crystal	symmetry	case	functional	result
Sn3SiO	Cmcm	-	LDA	DOS within ~0.2 eV of E$_{F}$ 0.358 states/eV per atom
rhombohedral Co3 Cu1 Nb2	R$\bar{3}$m	under biaxial strain of -2% in the (10$\bar{1}$0) plane	PBEsol	DOS within ~0.2 eV of E$_{F}$ 1.279 states/eV per atom; ΔE vs. the undeformed cell 14.28 meV/atom; average in-plane stress (tensile positive) -9.485 GPa